In experiments on BePo (F-43m), the density is 7.3 g/cm³ (sphalerite). r2SCAN+rVV10 gives zinc-blende BePo a density of 7.25 g/cm³, an energy above competing phases of -105 meV/atom and a cohesive energy of 3.28 eV/atom.
strained cells' stresses (r2SCAN+rVV10) gives chalcopyrite MgSnAs<sub>2</sub> [I-42d, No. 122] a longitudinal modulus, as AMSET was given it of 88 GPa.
r2SCAN's bands fitted to HSE06's (without spin-orbit coupling) predicts that antiperovskite Ca<sub>3</sub>SbN (temperature: 600, bands: hse06, carriers: holes, doping: 19) has a band gap of the bands used, in HSE06 of 1.11 eV.
r2SCAN+U gives LaMnSbO6 [P312] a free path beyond which half of the heat is carried at 300 K by the Boltzmann equation in r2SCAN+U of 29.2 nm and a share of the heat-carrying phonons' scattering that is by four-phonon collisions at 300 K by the Boltzmann equation in r2SCAN+U of 5.0 %.
optB86b-vdW predicts that Rh<sub>2</sub>IrTe<sub>6</sub> [C2/m, No. 12] has a net moment of 0.00 μB per atom.
isotropic Eliashberg theory in r2SCAN predicts that YPd<sub>3</sub>S<sub>4</sub> [Pm-3n, No. 223] has a superconducting temperature by isotropic Eliashberg theory in r2SCAN of 2.3 K.
r2SCAN+rVV10 gives AgCuHgGeS<sub>4</sub> [I-4, No. 82] a density of 5.64 g/cm³, an energy above competing phases of 6 meV/atom and a cohesive energy of 3.38 eV/atom.
r2SCAN+rVV10 predicts that sulvanite-type Cu3VTe4 [P-43m] has a bulk modulus of 37 GPa.